First-principles data

Calculations on the O atom (of those within 4 Å) whose 1s level changes most at an O vacancy (charge +2) in glassy InGaZnO4 with r2SCAN with half a core hole (remark: such values missed their lab check; a learned potential made the glass; some sites include a lasting rearrangement of the glass) yield an onset of the O K-edge absorption (where the cross-section reaches 0.25 Mb, with 1 eV broadening, calibrated to ZnO's measured peak, mean over 71 sites) of 531.77 eV, an onset of the O K-edge absorption (where the cross-section reaches 0.25 Mb, with 1 eV broadening, calibrated to ZnO's measured peak, lowest of 71 sites) of 530.65 eV, an onset of the O K-edge absorption (where the cross-section reaches 0.25 Mb, with 1 eV broadening, calibrated to ZnO's measured peak, highest of 71 sites) of 533.13 eV, a scatter (1σ) of the onset of the O K-edge absorption (over 71 sites) of 0.52 eV and an onset of the O K-edge absorption (where the cross-section reaches 0.25 Mb, with 1 eV broadening, calibrated to ZnO's measured peak, mean over the 5 sites where it's bonded to 2 In and 1 Ga) of 531.28 eV.
Calculations on S diffusion along the coincidence interface of Ru(0001) with N-terminated TiN(111) (matched at 16:13 surface cells, rotated by 13.9°, TiN strained by 0.3% and 0.3%) with DFT (PBEsol) (remark: the same calculation in r2SCAN missed its lab check; an idealized interface) yield a migration barrier of the pair of substitutional S and a vacancy on Ru sites (along [2-1-10]) of 1.97 eV and a migration barrier of the pair of substitutional S and a vacancy on Ru sites (along [01-10]) of 1.97 eV.
Calculations on diffusion of the Si vacancy along the coincidence interface of Si-terminated NiSi2(111) with Ta-terminated WC-type TaN(0001) (surface cell ratio 7:12, misorientation 10.9°, ε1 = -1% and ε2 = -1% in TaN) with RPBE (remark: the same calculation in r2SCAN missed its lab check; an idealized interface) yield a segregation energy from the same defect in bulk NiSi2 (negative if bound) of -0.02 eV.
Calculations on a substitutional As at a Si dangling-bond site with two C and one N back bonds near the nitrided SiO2/4H-SiC(11-20) interface (0.7 Å into the 4H-SiC from interface 2) with HSE06 hybrid DFT (remark: one site in one model) yield a net spin moment (charge state +1) of 1 μB, a length of the As atom's shortest bond, to N (charge state +1) of 1.839 Å, an intrinsic atomic orbital (IAO) charge of the As atom (charge state +1) of 1.02 e and a largest Hirshfeld spin of one atom, on As (charge state +1) of 0.44 μB.
Calculations on a single In adatom on W(100) with transition-state theory on PBEsol with r2SCAN+rVV10's prefactor (remark: the same calculation in r2SCAN+rVV10 missed its lab check on barriers; the prefactor is assumed, and may be tenfold off) yield a rate per path of exchange with a surface atom (25 °C) of 1.1e-14 s⁻¹, a rate per path of exchange with a surface atom (100 °C) of 2.4e-09 s⁻¹, a rate per path of exchange with a surface atom (250 °C) of 0.0029 s⁻¹ and a rate per path of exchange with a surface atom (400 °C) of 6.7 s⁻¹.
Calculations on the reactant complex for gas-phase abstraction from Zn(C2H5)2 by atomic oxygen to give Zn(C2H4)(C2H5) and OH (triplet state) with r2SCAN-D4//ωB97X-D3(BJ) (remark: not checked against measurements) yield an enthalpy at 298 K relative to the separated reactants of -154.9 kJ/mol.
With RPBE//rev-vdW-DF2, we obtain for cyclo[C(CHCH2)CHCHCHCH] adsorbed on Ni/Si-terminated NiSi(010) (axes b < a < c) (remark: the same calculation in rev-vdW-DF2 missed its lab check) a formation energy (against CH4(g) and H2(g)) of 8.00 eV.
With harmonic transition-state theory on r2SCAN+rVV10//rev-vdW-DF2, we obtain for Rh(hfac)(CO)2* → Rh(CF3C(O)CC(CF3)O)(CO)2* + H* on Rh(111) with 2.5 CH3 nm⁻² preadsorbed (1.57 nm² cell, hfac: hexafluoroacetylacetonate) (remark: the same calculation in rev-vdW-DF2 missed its lab check on clean surfaces' barriers; the search may have missed a lower arrangement of the layer; the slab's lower magnetic state isn't used; may be too fast, as any rise to the separated fragments isn't counted) a log10 of the forward rate constant in s⁻¹ (200 °C) of -3.2, a log10 of the forward rate constant in s⁻¹ (300 °C) of -0.2, a log10 of the forward rate constant in s⁻¹ (400 °C) of 1.9 and a log10 of the reaction probability per collision from the gas (300 °C, if the layer doesn't block it) of 0.0.